DFT results

crystal & space group & case & functional & result \\
\hline
hexagonal TiAs (titanium arsenide) & P63/mmc, no. 194 & spin-unpolarized & r2SCAN meta-GGA & formation energy per atom -1.06 eV/atom \\
trigonal Bi2SnO6 (bismuth tin oxide) & P312, no. 149 & - & AFQMC on cohesion (with the RPA's size correction) & cohesive energy from auxiliary-field quantum Monte Carlo 4.08 eV/atom; correlation share of E_coh 62 % \\
orthorhombic CaRuSiSe5 & Pca21, no. 29 & - & r2SCAN meta-GGA & crystallographic density Dx 4.94 g/cc; ΔE vs. competing phases 97 meV per atom; E_coh per atom 4.09 eV/atom \\
monoclinic Ba2Cu2Se3 (barium copper selenide) & C2, no. 5 & - & r2SCAN meta-GGA & crystallographic density Dx 4.93 g/cc; ΔE vs. competing phases 47 meV per atom; E_coh per atom 4.16 eV/atom \\